Simulation summary

Task: estimate the rSCAN result for orthorhombic BaGe in No. 63.
Answer: DOS near EF (about ±0.2 eV) 0.259 states/eV per atom and average Fermi velocity 3.441 10⁵ m/s

Q: What does LDA give for tetragonal PtCd2Zn in No. 123 (uniaxial strain ∥ [001]: +2%)?
A: The DOS near EF (about ±0.2 eV) is 0.338 states/eV per atom, the average Fermi velocity is 9.688 10⁵ m/s and the σ (uniaxial, tension positive) is 1.029 GPa.

Task: estimate the WC result for TaNbTi2Si4 in Pmmm (at 2.5 GPa).
Answer: DOS near EF (about ±0.2 eV) 0.543 states/eV per atom

Task: estimate the SCAN result for theta-Ni2Si in P63/mmc.
Answer: DOS near EF (about ±0.2 eV) 0.540 states/eV per atom

Task: estimate the r2SCAN result for rhombohedral BiTiO3 in No. 167.
Answer: DOS near EF (about ±0.2 eV) 0.374 states/eV per atom

Q: What does r2SCAN give for hexagonal TiMoSe4 in No. 187?
A: The DOS near EF (about ±0.2 eV) is 0.168 states/eV per atom.

Q: What does r2SCAN+rVV10 give for monoclinic AlNbAs2Br2 in No. 10?
A: The DOS near EF (about ±0.2 eV) is 0.452 states/eV per atom.

Q: What does RPBE give for L12 HfIr3?
A: The DOS near EF (about ±0.2 eV) is 0.731 states/eV per atom and the average Fermi velocity is 4.709 10⁵ m/s.